Ba₃Fe₂O₅ [Immm, orthorhombic] | r2SCAN+U | rigidity modulus 45 GPa | E 117 GPa
GaS₆Y₃ [Cmc2₁, orthorhombic] | r2SCAN+rVV10 | rigidity modulus 34 GPa | E 87 GPa
Ag₂CdGeS₄ [Pmn2₁, orthorhombic] | r²SCAN | rigidity modulus 16 GPa | E 43 GPa
Zn5Te4S [Imm2] | r2SCAN+rVV10 | rigidity modulus 27 GPa | E 69 GPa
CsZnScS3 [Cmcm] | r2SCAN+rVV10 | rigidity modulus 26 GPa | E 63 GPa
ordered Mg₀.₆Hg₀.₄Se [I4̄m2, tetragonal] | r²SCAN | rigidity modulus 16 GPa | E 43 GPa
AlFeMn [P6₃/mmc, hexagonal] | r²SCAN | rigidity modulus 89 GPa | E 220 GPa
Sc₄SiTe₃ [P2/c, monoclinic] | r2SCAN+rVV10 | rigidity modulus 42 GPa | E 105 GPa